First-principles data

CuEu(1 1 0) surface (Pm-3m) by RPBE -> ΔE_N (RPBE) -0.46 eV
EuNiSi2(0 1 0) surface (Cmcm) by RPBE -> ΔE_N (RPBE) -0.63 eV, ΔE_O (RPBE) -1.17 eV, nitrogen adsorption energy minus oxygen adsorption energy calculated with the RPBE functional 0.54 eV
C3MoW2(11-20) surface (P-62m) by RPBE -> ΔE_N (RPBE) -0.77 eV
CuLaNi3Zn(0 0 1) surface (P2/m) by RPBE -> ΔE_N (RPBE) -0.71 eV
Ca2MgZn2 (P4/mbm), (001) surface by RPBE -> ΔE_N (RPBE) -1.03 eV
AuLa2Pd(2 1 0) surface (P2_1/m) by RPBE -> ΔE_N (RPBE) -1.11 eV
Rh3Sn3Th2Zr(1 0 2) surface (Amm2) by RPBE -> ΔE_N (RPBE) -1.27 eV
RhIr2Pt2 (I4/mmm), (105) surface by RPBE -> ΔE_N (RPBE) -0.04 eV, ΔE_O (RPBE) 0.72 eV, nitrogen adsorption energy minus oxygen adsorption energy calculated with the RPBE functional -0.76 eV